{"formula": "chalcopyrite ZnSiAs2", "case": "+2.4% [001] uniaxial strain", "xc": "N12", "mean electron mass [electron masses]": 0.07}
{"formula": "SbCl5", "sg": "P63/mmc", "case": "at 0.5 GPa", "xc": "PBEsol+D3(BJ)", "mean electron mass [electron masses]": 0.48}
{"formula": "KYbO2", "sg": "R-3m", "case": "on the lattice of RbYbO2", "xc": "mBJ", "mean electron mass [electron masses]": 0.51}
{"formula": "Ba2In2O5", "sg": "Ima2", "case": "-0.5% biaxial strain in the (001) plane", "xc": "PBEsol", "mean electron mass [electron masses]": 0.25}
{"formula": "Bi3SbS3", "sg": "P21/m", "case": "-2% biaxial strain parallel to (100)", "xc": "r2SCAN", "mean electron mass [electron masses]": 0.40}
{"formula": "Zr2La2Se7", "sg": "Fd-3m", "xc": "r2SCAN", "mean electron mass [electron masses]": 0.31}
{"formula": "HfZrMo4O16", "sg": "C2", "case": "+0.5% biaxial strain in the (001) plane", "xc": "vdW-DF2", "mean electron mass [electron masses]": 1.71}
{"formula": "C2H6Hg", "sg": "P21/c", "xc": "MS0", "remark": "doubtful", "mean electron mass [electron masses]": 1.31}